[r2SCAN meta-GGA] Ca2Pt2Ge (#15): shear modulus = 38.0 GPa, elastic modulus (E) = 99.3 GPa, Poisson ratio = 0.31, mass per unit volume = 8.57 g/cm3, bulk modulus B = 83.2 GPa, universal anisotropy index A^U = 0.60
[r2SCAN meta-GGA] V3Ir4Al8 (#221): V atomic magnetic moment μ(V) = 2.09 μB
[r2SCAN meta-GGA] ScVN2 (#166): bulk modulus K = 239 GPa
[r²SCAN+rVV10] Tl3AgPu2Se6 (#12): avg. Bader vol. (Tl) = 30.1 Å^3, avg. Bader vol. (Ag) = 20.4 Å^3, avg. Bader vol. (Pu) = 20.3 Å^3, avg. Bader vol. (Se) = 31.0 Å^3
[r²SCAN+U] CaW3O9 (#11): electronic density of states at the Fermi level N(EF) = 0.11 per eV per atom
[r²SCAN with spin–orbit coupling] SrSn3Br8 (#166): valence-band spin splitting = 0.00 meV, valence-band spin-splitting constant = 0.00 eV Å, spin-splitting energy ΔE (CB) = 0.00 meV, coefficient α of the linear-in-k spin splitting in the conduction band = 0.00 eV Å
[r2SCAN meta-GGA] CaMo6Se4S4 (#1): electric field gradient Vzz at Ca = -3.40 ×10²¹ V/m², asymmetry parameter of the electric field gradient at Ca = 0.29, absolute value of eQV_zz/h at the calcium nucleus = 3.35 MHz, highest pure quadrupole resonance frequency of calcium = 0.712 MHz
[r2SCAN meta-GGA] YSc5Al4 (P4/mmm): CIELAB lightness L* = 81, color coordinate a* = -1, colour coordinate b* = 2, CIELAB chroma = 2